{"formula": "Ag2O3", "sg": "Fdd2, #43", "case": "+1.5% uniaxial strain along [001]", "xc": "AM05", "E_strain [meV atom⁻¹]": 0.141, "uniaxial tensile stress (negative in compression) [GPa]": 0.459}
{"formula": "Mg2SiO4", "sg": "P-3m1, #164", "case": "+1.5% biaxial strain in the (0001) plane, other dimensions held", "xc": "r²SCAN", "E_strain [meV atom⁻¹]": 3.357, "average in-plane stress (tensile positive) [GPa]": 3.823}
{"formula": "TiSiC2", "sg": "P3m1", "case": "-2% uniaxial strain along [0001]", "xc": "PBEsol", "E_strain [meV atom⁻¹]": 1.592, "uniaxial tensile stress (negative in compression) [GPa]": -1.958}
{"formula": "SnPtS4", "sg": "P-3m1, #164", "case": "+4.5% uniaxial strain along [1-100]", "xc": "rev-vdW-DF2", "E_strain [meV atom⁻¹]": 16.30, "uniaxial tensile stress (negative in compression) [GPa]": 5.671}
{"formula": "InGa2AlO6", "sg": "R-3, #148", "case": "+1.5% biaxial strain in the (0001) plane", "xc": "MACE-MPA-0 (machine-learned potential)", "E_strain [meV atom⁻¹]": 6.686, "average in-plane stress (tensile positive) [GPa]": 6.448}
{"formula": "wurtzite BP", "sg": "P6_3mc, #186", "case": "-0.8% uniaxial strain along [11-20]", "xc": "PBEsol", "E_strain [meV atom⁻¹]": 0.955, "uniaxial tensile stress (negative in compression) [GPa]": -3.282}
{"formula": "CdZn3O4", "sg": "R3m, #160", "case": "-0.8% biaxial strain in the (11-20) plane", "xc": "r2SCAN+D3(BJ)-ATM", "E_strain [meV atom⁻¹]": 0.965, "average in-plane stress (tensile positive) [GPa]": -1.498}
{"formula": "W2N", "sg": "P63/mmc", "case": "+1.6% biaxial strain in the (0001) plane, other dimensions held", "xc": "PET-OMAD-S (machine-learned potential)", "E_strain [meV atom⁻¹]": 13.49, "average in-plane stress (tensile positive) [GPa]": 11.42}
{"formula": "ScCu4In", "sg": "F-43m, #216", "case": "+0.8% uniaxial strain along [001]", "xc": "PET-OMat-S (machine-learned potential)", "E_strain [meV atom⁻¹]": 0.334, "uniaxial tensile stress (negative in compression) [GPa]": 0.895}
{"formula": "Ba2HfSe4", "sg": "I4/mmm", "case": "+1.5% biaxial strain in the (001) plane, other dimensions held", "xc": "PET-OMAD-S+D3(BJ) (machine-learned potential)", "E_strain [meV atom⁻¹]": 5.577, "average in-plane stress (tensile positive) [GPa]": 1.952}
{"formula": "zircon-type ZrSiO4", "case": "+1.5% biaxial strain in the (110) plane", "xc": "SevenNet-l3i5 (machine-learned potential)", "E_strain [meV atom⁻¹]": 4.537, "average in-plane stress (tensile positive) [GPa]": 4.269}
{"formula": "ScNbO4", "sg": "C2/m, #12", "case": "+2.4% biaxial strain in the (001) plane, other dimensions held", "xc": "r2SCAN+D3(BJ)-ATM", "E_strain [meV atom⁻¹]": 19.28, "average in-plane stress (tensile positive) [GPa]": 8.825}
{"formula": "Sc2YAl2N5", "sg": "R3m, #160", "case": "+1.5% biaxial strain in the (0001) plane", "xc": "PBEsol", "E_strain [meV atom⁻¹]": 7.125, "average in-plane stress (tensile positive) [GPa]": 6.980}
{"formula": "MgInAlTe4", "sg": "I-4, #82", "case": "+2% uniaxial strain along [100], other dimensions held", "xc": "PBEsol", "E_strain [meV atom⁻¹]": 1.524, "uniaxial tensile stress (negative in compression) [GPa]": 0.730}
{"formula": "Al3P2Sb", "sg": "I-4m2", "case": "-1% uniaxial strain along [001]", "xc": "r²SCAN", "E_strain [meV atom⁻¹]": 0.558, "uniaxial tensile stress (negative in compression) [GPa]": -0.762}
{"formula": "anticotunnite Li2O", "case": "+1% uniaxial strain along [010], other dimensions held", "xc": "r²SCAN", "E_strain [meV atom⁻¹]": 0.394, "uniaxial tensile stress (negative in compression) [GPa]": 1.647}